{"compound": "Ti5Ta5W2", "space_group": "C2/m", "system": "neutral Ta-on-Ti antisite (next to 6 Ta, 4 Ti and 4 W), 36-atom cell, from the pure elements", "method": "PBEsol", "formation energy [eV]": -0.1}
{"compound": "CsKIn2I4", "space_group": "P2/m", "system": "neutral missing indium atom (VIn) (site 2 of 2), 32-atom supercell, referenced to the pure elements", "method": "r2SCAN", "formation energy [eV]": 1.1}
{"compound": "Cd5Zn3Se6Te2", "space_group": "R3m", "system": "neutral missing selenium atom (VSe) (site 6 of 6), 48-atom supercell, referenced to the pure elements", "method": "rev-vdW-DF2", "remark": "doubtful: it includes the strain energy of another functional's geometry", "formation energy [eV]": 2.7}
{"compound": "Ru3Pt2", "space_group": "I4/mmm", "system": "neutral missing platinum atom (VPt), Pt-rich environment, 25 atoms per supercell", "method": "GAM", "formation energy [eV]": 2.8}
{"compound": "Ga7P4AsSb2", "space_group": "Cm", "system": "neutral antisite arsenic on the antimony sublattice (AsSb) (site 2 of 2), 28-atom supercell, referenced to the pure elements", "method": "HSE06", "remark": "doubtful: it includes the strain energy of another functional's geometry", "formation energy [eV]": -0.6}
{"compound": "Y4CNS2", "space_group": "P-3m1", "system": "neutral antisite carbon on the sulfur sublattice (CS), 32-atom supercell, referenced to the pure elements", "method": "PET-OMAD-S (machine-learned potential)", "formation energy [eV]": 5.2}
{"compound": "Co3Pt", "space_group": "I4/mmm", "system": "neutral missing cobalt atom (VCo) (site 3 of 3), Co-rich environment, 32 atoms per supercell", "method": "r2SCAN", "formation energy [eV]": 1.4}
{"compound": "RbGeO6I", "space_group": "P312", "system": "neutral Rb interstitial, 27-atom cell, from the pure elements", "method": "HSE06", "remark": "doubtful: it includes the strain energy of another functional's geometry", "formation energy [eV]": -0.1}
{"compound": "HfTi5In6", "space_group": "Immm", "system": "neutral missing indium atom (VIn) (next to 1 Hf, 4 In and 7 Ti), 36-atom supercell, referenced to the pure elements", "method": "SevenNet-0 (machine-learned potential)", "formation energy [eV]": 1.9}
{"compound": "In5GaAs6", "space_group": "P3m1", "system": "neutral missing arsenic atom (VAs) (site 3 of 6), 36-atom supercell, referenced to the pure elements", "method": "r2SCAN", "formation energy [eV]": 2.8}
{"compound": "VMoPt4Si6", "space_group": "Pm", "system": "neutral missing silicon atom (Va_Si) (site 5 of 6), 24-atom supercell, referenced to the pure elements", "method": "PBEsol", "formation energy [eV]": 3.4}
{"compound": "BaPtIn3", "space_group": "P4/nmm", "system": "neutral In interstitial, 30-atom cell, from the pure elements", "method": "r2SCAN", "formation energy [eV]": 1.1}